Simulation summary

adatom-reconstructed clean Ge(111)-2×2, reaction GeH3Cl(g) → GeH3* + Cl* (dissociative adsorption; GeH3 goes to the Ge rest atom and Cl to the Ge adatom) at an adatom and the nearest rest atom (bare Ge and bare Ge), 1.66 nm² cell by r2SCAN+rVV10 → d(Ge–Ge) at the TS (bond formed) 2.89 Å, d(Cl–Ge) at the TS (bond formed) 2.75 Å, transition-state interatomic distance of the Ge–Cl bond broken in the reaction 2.37 Å, minimum possible magnitude of the imaginary frequency at the saddle point 86 cm⁻¹